Computed values

[r2SCAN+rVV10] a-Si₀.₅₄Na₀.₃Al₀.₁₆Ox (remark: a learned potential made the glass; this method failed its lab check; its conductivities tend to be low): Allen-Feldman thermal conductivity at 300 K = 0.843 W/(m K), thermal diffusivity at 300 K = 0.438 mm²/s
[r2SCAN+rVV10] amorphous Si50B30P20 oxide (remark: a learned potential made the glass; this method failed its lab check; its conductivities tend to be low): Allen-Feldman thermal conductivity at 300 K = 0.787 W/(m K), thermal diffusivity at 300 K = 0.459 mm²/s
[r2SCAN+rVV10] amorphous silicon-carbon (14 at.% Si and 86 at.% C, 2.737 g/cc) (remark: a learned potential made the glass; this method failed its lab check; its conductivities tend to be low): Allen-Feldman thermal conductivity at 300 K = 1.48 W/(m K), thermal diffusivity at 300 K = 0.736 mm²/s
[r2SCAN+rVV10] a-TiZrSiOx (Ti:Zr:Si = 48:29:23) (remark: a learned potential made the glass; this method failed its lab check; its conductivities tend to be low): Allen-Feldman thermal conductivity at 300 K = 0.941 W/(m K), thermal diffusivity at 300 K = 0.408 mm²/s
[r2SCAN+rVV10] a-Ge–Se–S (26 at.% Ge, 61 at.% Se and 13 at.% S) (remark: a learned potential made the glass; this method failed its lab check; its conductivities tend to be low): Allen-Feldman thermal conductivity at 300 K = 0.134 W/(m K), thermal diffusivity at 300 K = 0.106 mm²/s
[r2SCAN+rVV10] a-Sn–As–Sb–Se (8 at.% Sn, 18 at.% As, 11 at.% Sb and 63 at.% Se) (remark: a learned potential made the glass; this method failed its lab check; its conductivities tend to be low): Allen-Feldman thermal conductivity at 300 K = 0.153 W/(m K), thermal diffusivity at 300 K = 0.115 mm²/s
[r2SCAN+rVV10] a-Hf₀.₅₃Al₀.₂₅Zr₀.₂₂Ox (remark: a learned potential made the glass; this method failed its lab check; its conductivities tend to be low): Allen-Feldman thermal conductivity at 300 K = 0.896 W/(m K), thermal diffusivity at 300 K = 0.353 mm²/s
[r2SCAN+rVV10] a-Ge–P–Se (36 at.% Ge, 11 at.% P and 53 at.% Se) (remark: a learned potential made the glass; this method failed its lab check; its conductivities tend to be low): Allen-Feldman thermal conductivity at 300 K = 0.170 W/(m K), thermal diffusivity at 300 K = 0.122 mm²/s
[r2SCAN+rVV10] amorphous Ge23Se46S31 (remark: a learned potential made the glass; this method failed its lab check; its conductivities tend to be low): Allen-Feldman thermal conductivity at 300 K = 0.138 W/(m K), thermal diffusivity at 300 K = 0.108 mm²/s
[r2SCAN+rVV10] amorphous silicon titanium oxide (Ti/(Si+Ti) = 0.15) (remark: a learned potential made the glass; this method failed its lab check; its conductivities tend to be low): Allen-Feldman thermal conductivity at 300 K = 0.890 W/(m K), thermal diffusivity at 300 K = 0.528 mm²/s
[r2SCAN+rVV10] a-TaSiOx (Ta:Si = 82:18) (remark: a learned potential made the glass; this method failed its lab check; its conductivities tend to be low): Allen-Feldman thermal conductivity at 300 K = 0.629 W/(m K), thermal diffusivity at 300 K = 0.308 mm²/s
[r2SCAN+rVV10] a-B–C–N (62 at.% B, 9 at.% C and 29 at.% N, 3.236 g/cc) (remark: a learned potential made the glass; the glass is under strong stress; this method failed its lab check; its conductivities tend to be low): Allen-Feldman thermal conductivity at 300 K = 2.35 W/(m K), thermal diffusivity at 300 K = 0.911 mm²/s
[r2SCAN+rVV10] amorphous Ge21Te50Se29 (remark: a learned potential made the glass; this method failed its lab check; its conductivities tend to be low): Allen-Feldman thermal conductivity at 300 K = 0.126 W/(m K), thermal diffusivity at 300 K = 0.107 mm²/s
[r2SCAN+rVV10] a-Ge–Sb–Te–Se (22 at.% Ge, 20 at.% Sb, 33 at.% Te and 25 at.% Se) (remark: a learned potential made the glass; this method failed its lab check; its conductivities tend to be low): Allen-Feldman thermal conductivity at 300 K = 0.155 W/(m K), thermal diffusivity at 300 K = 0.123 mm²/s
[r2SCAN+rVV10] a-Ge–Te–Se (6 at.% Ge, 34 at.% Te and 60 at.% Se) (remark: a learned potential made the glass; this method failed its lab check; its conductivities tend to be low): Allen-Feldman thermal conductivity at 300 K = 0.132 W/(m K), thermal diffusivity at 300 K = 0.108 mm²/s
[r2SCAN+rVV10] amorphous In77Zn13Ge10 oxide (remark: a learned potential made the glass; this method failed its lab check; its conductivities tend to be low): Allen-Feldman thermal conductivity at 300 K = 0.744 W/(m K), thermal diffusivity at 300 K = 0.301 mm²/s
[r2SCAN+rVV10] a-Mg₀.₄₅Hf₀.₃₁Zr₀.₂₄Ox (remark: a learned potential made the glass; this method failed its lab check; its conductivities tend to be low): Allen-Feldman thermal conductivity at 300 K = 0.957 W/(m K), thermal diffusivity at 300 K = 0.370 mm²/s
[r2SCAN+rVV10] a-Hf₀.₃₇Ta₀.₃₁Al₀.₂₅Zr₀.₀₇Ox (remark: a learned potential made the glass; this method failed its lab check; its conductivities tend to be low): Allen-Feldman thermal conductivity at 300 K = 0.775 W/(m K), thermal diffusivity at 300 K = 0.326 mm²/s
[r2SCAN+rVV10] amorphous Ge30Se42Te28 (remark: a learned potential made the glass; this method failed its lab check; its conductivities tend to be low): Allen-Feldman thermal conductivity at 300 K = 0.131 W/(m K), thermal diffusivity at 300 K = 0.106 mm²/s
[r2SCAN+rVV10] a-BCNH (atomic ratio B:C:N:H = 45:5:40:10, 2.497 g/cc) (remark: a learned potential made the glass; this method failed its lab check; its conductivities tend to be low): Allen-Feldman thermal conductivity at 300 K = 1.64 W/(m K), thermal diffusivity at 300 K = 0.749 mm²/s
[r2SCAN+rVV10] amorphous Ti79Pb21 oxide (remark: a learned potential made the glass; this method failed its lab check; its conductivities tend to be low): Allen-Feldman thermal conductivity at 300 K = 0.912 W/(m K), thermal diffusivity at 300 K = 0.375 mm²/s
[r2SCAN+rVV10] a-Ge–Sb–Se (7 at.% Ge, 12 at.% Sb and 81 at.% Se) (remark: a learned potential made the glass; this method failed its lab check; its conductivities tend to be low): Allen-Feldman thermal conductivity at 300 K = 0.133 W/(m K), thermal diffusivity at 300 K = 0.103 mm²/s
[r2SCAN+rVV10] amorphous silicon aluminum oxynitride (Si₀.₆₅Al₀.₃₅O₁.₂₈₂N₀.₃₆₂) (remark: a learned potential made the glass; this method failed its lab check; its conductivities tend to be low): Allen-Feldman thermal conductivity at 300 K = 1.11 W/(m K), thermal diffusivity at 300 K = 0.550 mm²/s
[r2SCAN+rVV10] a-Hf₀.₅W₀.₂₇La₀.₂₃Ox (remark: a learned potential made the glass; this method failed its lab check; its conductivities tend to be low): Allen-Feldman thermal conductivity at 300 K = 0.658 W/(m K), thermal diffusivity at 300 K = 0.292 mm²/s